Calculated properties

trigonal ScTlSnBr6 (P312, #149) | DFT-PBEsol | bulk modulus K 16 GPa
monoclinic AgAu2TeSe3I (Cm, #8), -1.5% uniaxial strain along [001] | r2SCAN+SOC | strain energy Es 0.134 meV per atom | uniaxial stress (tension positive) -0.086 GPa
triclinic KRbZrClI3Br2 (P1, #1) | DFT-r2SCAN (remark: doubtful) | hole effective mass mh* harmonically averaged over directions 1.521 m0
Rb2NaLiSe2 (P-4m2) | DFT-PBEsol | electron effective mass 0.24 m0
Ti2Se (P63/mmc), on the lattice of Hf2Se | DFT-PBEsol (remark: doubtful) | resistivity ρ at 300 K 121 uOhm cm
trigonal HgCd2S2Te (P3m1, #156) | optB88-vdW | theoretical band gap 0.0 eV
LaAlSe2 (P21), on the lattice of LaGaSe2 | PBE0 | theoretical minimum vertical band gap 1.649 eV
cubic Sc4Fe3Ru (Im-3m, #229) | MACE-MPA-0 (machine-learned potential) | shear sound speed (polycrystalline) 2.722 km s⁻¹ | Debye temperature from elastic wave velocities 361.4 K
AgPdCuSn (I-4m2) | MACE-MPA-0 (machine-learned potential) | GH 26.69 GPa | VRH Young's modulus 73.50 GPa | elastic tensor component C11 120.5 GPa | elastic tensor component C12 86.91 GPa | elastic tensor component C13 89.52 GPa | elastic tensor component C33 124.0 GPa
tetragonal YMgPd6 (P4/mmm, #123) | PBEsol+SOC | theoretical band gap 0.0 eV
K3InI4 (I4/mmm), +3% uniaxial strain along [100], other dimensions held | SevenNet-0 (machine-learned potential) | strain energy Es 3.001 meV per atom | uniaxial stress (tension positive) 0.649 GPa
trigonal Nb2W3Mo4 (P-3m1, #164), -1% biaxial strain in the (0001) plane | DFT-r2SCAN | minimum optical phonon frequency ω_min at the Γ point (imaginary modes negative) 117.9 cm-1
h-boron nitride (P6_3/mmc, #194), +3% shear strain between [1-100] and [0001] | DFT-r2SCAN | theoretical band gap 4.8 eV [observed: unstrained BN (hexagonal, P63/mmc): band gap 6.0 eV (direct)]
V2SSeTe2 (R3m) | r2SCAN+rVV10 | net magnetic moment μ 0.3 μB per atom
tetragonal BaPtIn5 (P4/mmm, #123) | MACE-MPA-0 (machine-learned potential) (remark: without LO-TO splitting) | highest Γ-point phonon frequency 137 cm-1
tetragonal CaSnSe2 (P4/mmm, #123) | DFT-PBEsol | bulk modulus K 54 GPa